DFT results

compound, system, method, remark, result
free pair of neutral titanium and selenium atoms, "lowest potential curve found, separated-atom asymptote set to zero", scalar-relativistic PBE0, not checked against measurements, interaction energy ΔE_int at 0.6 Å 712.7 eV; interaction energy ΔE_int at 0.7 Å 434.1 eV; interaction energy ΔE_int at 0.8 Å 276.4 eV; interaction energy ΔE_int at 0.9 Å 177.4 eV; interaction energy ΔE_int at 1 Å 113.3 eV; interaction energy ΔE_int at 1.1 Å 72.16 eV
hydrogenated amorphous silicon carbonitride (SiCN:H) with 39% H (modelled as Si36N22C28H54), "reaction Si-CH3 + H2O → Si-OH + CH4 of one molecule with one Si-CH3 bond, mean over 3 typical bonds", PBE0-D3(BJ) on r²SCAN+rVV10 geometries, "barely checked against measurements; the glass is a bond-switching model; probably about 0.2 eV too low, to judge by coupled cluster on molecules", ΔE‡ (relative to the separated gas molecule and glass) 1.97 eV; activation energy relative to the molecule's lowest-energy state next to the bond 2.47 eV
wurtzite GaN containing 41.7 at.% scandium relative to total cations, "(0001) film, equibiaxial strain -2%, one SQS realization, cell contents Ga28Sc20N48", DFT-LDA, not checked against measurements, square of the thickness-mode electromechanical coupling factor k_t 5.5 %
"AB-type thermal ALD process (A = Rh(CH2CHCH2)3, B = SiH2I2) for RhSi on Si-terminated RhSi(011) in the MnP structure (lattice constants b < a < c)", "doses: 10 Pa for 2 s then 100 Pa for 10 s, with 5 s purges", a mean-field microkinetic model on optB88-vdW//rev-vdW-DF2 (worse than guessing on published processes), "this model missed its lab check; growth from the precursor alone may be false; the precursor already loosens a ligand as it lands; the model has no sink for the precursor's carbon, so any that stays limits growth; no sign that the precursor is stable; a dose's limit may be the assumed depth at some temperatures", "highest temperature of the ALD window, scanned from 50 to 400 °C 325 °C"
"aqueous conversion of [NbO(H2PO4)(OH)2(H2O)2] (distorted octahedral, singlet, ligand bound by 1 phosphoryl O, protonated at phosphoryl O ×2) to [NbO(H2PO4)(OH)2(H2O)] (octahedral, singlet, ligand bound by 2 phosphoryl O, protonated at phosphoryl O ×2)", "balanced by liquid water; ligand, in any protonation state: phosphate", r²SCAN-D4/SMD//B3LYP-D4 with no outer waters, not checked against measurements, ΔG° at 25 °C 15.1 kJ/mol
clean Ge-terminated Si(001)-(2×1), "reaction GaCl(g) → GaCl* (adsorption of a growth species), in-plane supercell area 2.36 nm²", RPBE//r²SCAN+rVV10, not checked against measurements, E_ads (negative for exothermic adsorption) -0.53 eV
cluster of 5 Ti atoms on the bare ZrN(100) surface, "most stable cluster geometry obtained, surface reaction not included", RPBE, the same calculation in r2SCAN+rVV10 missed its lab check, E_b = [n E_adatom/slab − E_cluster/slab − (n − 1) E_slab]/n 1.02 eV; excess energy per atom relative to the bulk metal 0.93 eV; E_b/n relative to isolated gas-phase atoms (positive = bound) 3.89 eV; reaction energy for dissociation into adsorbed fragments of 3 and 2 atoms 1.86 eV
bare Ir(111), "surface Ir atom (bonded to 9 Ir, and to Cl of the adsorbate; level with the adsorbate-free surface's top heavy atom; one of 4 alike) beside reacted BCl3 (split into BCl2 (on Ir) and Cl (on Ir)), coverage 0.98 per nm²", r²SCAN+rVV10, other products may be lower, shortest Ir-Ir bond distance 2.63 angstrom; upper end of the Ir–Ir bond-length range 2.80 angstrom; r(Ir_surf–Cl_ads) 2.50 angstrom